Computed values

atomic B on the Al/Rh-terminated RhAl(110) surface, 1.3 B atoms/nm², most stable site
functional: r2SCAN+rVV10 on rescaled rev-vdW-DF2 geometries
remark: the same calculation in rev-vdW-DF2 missed its lab check on pure metals
E_ads(B) vs. BH3(g) − 3/2 H2(g) (exothermic if < 0): -0.41 eV

atomic S adsorbate on the Pt(111) slab, 2.1 S/nm², most stable site
functional: r2SCAN+rVV10 on rescaled rev-vdW-DF2 geometries
remark: the same calculation in rev-vdW-DF2 missed its lab check on pure metals
ΔE_ads for H2S(g) + * → S* + H2(g) (negative if exothermic): -2.16 eV

atomic C on the Si-terminated MnP-type RhSi(011) surface, b<a<c axes, C at 1.3 atoms per nm², energetically preferred site
functional: BEEF-vdW on rescaled rev-vdW-DF2 geometries
remark: the same calculation in rev-vdW-DF2 missed its lab check on pure metals
energy change for decomposition of gaseous CH4 into adsorbed C and 2 H2(g) (negative if energy is released): 2.90 eV

single H2S molecule on a suspended graphene membrane with one hydrogen-passivated pore (ten atoms of two fused rings removed, 8 edge sites, one H per site)
functional: r2SCAN+rVV10
remark: r2SCAN+rVV10 missed its lab check on the few such cases measured
physisorption energy (negative if bound): -0.270 eV